Diffusion of interstitial lanthanum in β-Si3N4 (path: the lowest for long-range travel along one line, charge +3) was studied in DFT-PBEsol (remark: not checked against measurements), where its lowest principal value of the elastic dipole difference, saddle point minus orientation-averaged ground state (positive = expansive) equals -2.4 eV, its middle eigenvalue of ΔP = P_saddle − ⟨P_ground state⟩, with ⟨ ⟩ the average over orientations (positive for lattice expansion) equals 0.5 eV and its largest principal value of the saddle-point elastic dipole tensor relative to the orientationally averaged ground-state dipole tensor (positive for lattice expansion) equals 0.5 eV. Within DFT-HSE06, amorphous InGaZnO4 with an O vacancy, quenched at a rate of 3 K/ps (168-atom cell, configuration 8, Fermi energy at the conduction band edge, ½O2 reference) (remark: a learned potential made the glass; not checked against measurements; corrected for the glass's own relaxation) is found to have a formation energy of the most stable site plus percolation barrier for migration, charge +2 of 3.86 eV. N2O on the clean Ta-terminated (0001) surface of θ-TaN (coverage 1.12 per nm², reacted: split into N2 (on Ta) and O (on Ta), 1 N-O bond opened) was studied in vdW-DF2 (remark: the same calculation in r2SCAN+rVV10 missed its lab check; the surface is metastable, as it has a lower form; other products may be lower), where its reaction energy for chemisorption from the gas, with reaction at the surface (negative = exothermic) equals -7.86 eV. Within PBE0-D3(BJ)//ωB97X-D3(BJ), the gas-phase dissociative electron attachment e⁻ + BMe2(PH3) → BMe(PH3) + CH3⁻ (remark: not checked against measurements; a ground state's spin is unsure) is found to have a thermodynamic threshold energy at 0 K of 3.91 eV. Within ωB97M-V/SMD//B3LYP-D4, the first transition state in the aqueous cleavage of the Ge-O bond of Ge(OGeH3)(OH)2-OGeH3 (a cluster model of GeO2) by water (3 further explicit waters, in pure water, associative path; at this point: Ge-O forms) is found to have a Ge–O(leaving group) Wiberg bond index of 0.73, a central Ge atomic charge (IAO) of 1.73 e, an IAO charge on the leaving O of -0.95 e and a WBI of the forming Ge–O bond of 0.17. the gas-phase dissociation SiH2F2 → SiHF2 + H was studied in PBE0-D3(BJ)//ωB97X-D3(BJ) (remark: not checked against measurements), where its 0 K bond dissociation energy equals 3.86 eV. NH3 adsorbed on a full inhibitor layer of bis(dimethylamino)dimethylsilane (bound by SiMe2(NMe2)2 → SiC6H17N2* + ½ H2; 1.9 per nm²) on clean Ru(0001) (1.57 nm² of surface per supercell) was studied in RPBE//r²SCAN+rVV10 (remark: r2SCAN+rVV10 missed its lab check on layers' densities and losses; the reference surface relaxed to a lower form), where its molecular adsorption energy, E(surface + molecule) − E(surface) − E(molecule) equals 0.34 eV. Within r²SCAN+rVV10, polar o-Hf0.5Zr0.5O2 with 3.12% of the cations replaced by Ca and 1.56% of the O sites left vacant as compensation (epitaxial constraint: polar phase (001), biaxial strain -1%, orientation of lowest energy for this phase, 1 SQS, Zr16Hf15CaO63) is found to have an effective coordination number (ECN) of Ca of 5.9, an average bond length of Ca of 2.287 Å, an effective coordination number (ECN) of Hf of 6.7, an average bond length of Hf of 2.121 Å, an effective coordination number (ECN) of Zr of 6.7 and an average bond length of Zr of 2.135 Å.